Simulation summary

1. Al4 Zr3 (Immm): r2SCAN formation energy -0.54 eV per atom
2. α-CO (P213), -3.6% uniaxial strain along [001]: r2SCAN+D3(BJ) (remark: doubtful: the cells may differ in a second way, such as a distortion that only some of them made, so their differences needn't come from the stated change) calculated E_g (direct) 6.329 eV
3. ordered Ga2.5Al0.5BN4 (P3m1), pressure: 6 GPa: PBEsol calculated bandgap energy 2.71 eV
4. Ni5 Pd1 (C2/m), in the ferromagnetic phase: PBEsol cell volume per atom 11.2 Å3/atom
5. C16H10ZnN4O2 (P-1): r2SCAN+D3(BJ) (remark: doubtful: it relaxed to a cell whose proportions differ from the given one's by over 8%; without LO-TO splitting) highest Γ-point phonon frequency 3208 cm⁻¹
6. Cl2 Fr3 H1 (P-3m1): PBEsol (remark: without LO-TO splitting) highest Γ-point phonon frequency 550 cm⁻¹
7. C7H3F2As (P21/m): r2SCAN+D3(BJ) conduction-band effective mass 2.81 mₑ
8. Ni4 Zn2 Zr3 (C2/m): r2SCAN+rVV10 formation energy -0.35 eV per atom
9. Ge1 Si5 (C222), +3% (001) biaxial strain, out-of-plane dimension fixed: HSE06 conduction-band effective mass 0.26 mₑ
10. Ta2Mo5 (R-3m): PET-OMat-S (machine-learned potential) single-crystal elastic constant C44 113.2 GPa, VRH Poisson's ratio 0.320, polycrystalline longitudinal sound velocity 5.488 km/s, speed of sound (shear waves, polycrystal) 2.824 km/s, Debye temperature Θ_D from the average sound velocity 370.6 K
11. Cr1 Mn3 Ni2 (Amm2): rMS-RPBEl cell volume per atom 10.5 Å3/atom
12. Al2Ga6P2Sb5As (Cm): HSE06 calculated E_g (direct) 0.562 eV
13. Li2 Mn1 O6 Te1 (R3), magnetic configuration: parallel: PBEsol net magnetization 0.30 μB per atom
14. Ba2 Ir1 S6 Zn1 (Fm-3m): PBEsol formation energy -0.87 eV per atom
15. zincblende TaN (F-43m): PBEsol formation energy -0.81 eV per atom [experimental value: TaN (phase not stated): formation enthalpy -252.4 kJ/mol, or -1.308 eV/atom (298 K)]
16. C7 Si2 Ti2 W3 (R3m), pressure: 1.5 GPa: r2SCAN (remark: doubtful: the average over energy may be far from the value at the Fermi level itself, and can even change the other way) near-Fermi-level density of states (DOS, window half-width ≈ 0.4 eV) 0.374 states/eV per atom
17. In1 Sc1 Te3 (Cmc21), uniaxial strain ∥ [100]: -3%: HSE06+D3 calculated E_g (direct) 1.277 eV, E(ε) − E(0) 5.571 meV/atom, uniaxial normal stress (compression negative) -1.728 GPa
18. MnFe14Al (Cmmm): r2SCAN (remark: doubtful: it includes the strain energy of another functional's geometry) formation energy 0.03 eV per atom
19. C4 Mo1 Si3 (Pmm2), Pmm2 atomic arrangement: r2SCAN near-Fermi-level density of states (DOS, window half-width ≈ 0.4 eV) 0.275 states/eV per atom
20. Ag3 S4 Tl1 Zr1 (P-43m), -0.5% (001) biaxial strain: r2SCAN hole effective mass (harmonic mean over directions) 0.809 mₑ, E(ε) − E(0) 0.307 meV/atom, average in-plane stress (tensile positive) -0.331 GPa
21. rhombohedral Se (R-3), pressure: 3 GPa: DD-r2SCANH calculated bandgap energy 1.76 eV [experimental value: Se (rhombohedral (Se6 rings), R-3) at ambient pressure: band gap 1.9 eV]
22. As2 O2 Pt1 (R-3m): HSE12 calculated bandgap energy 0.00 eV
23. Co1 Rh1 Si1 Sn1 Sr1 (Imm2): vdW-DF2 cell volume per atom 21.7 Å3/atom
24. Rb2Ag2ZrSe4 (C222), at 4 GPa: HSE06 d_max from Se to its first coordination shell 2.631 Å, volumetric change -12.77 %